Calculated properties

DFT (r2SCAN) run on La3AgO5 (lanthanum silver oxide) (Pbcm, orthorhombic) finished: density = 5.92 g/cm^3, energy relative to competing phases = 15 meV atom⁻¹, cohesive energy of the solid = 6.30 eV/atom
r2SCAN+U run on FeAlCr2O6 (iron aluminum chromium oxide) (R3, rhombohedral) finished: rigidity modulus = 124 GPa, E = 316 GPa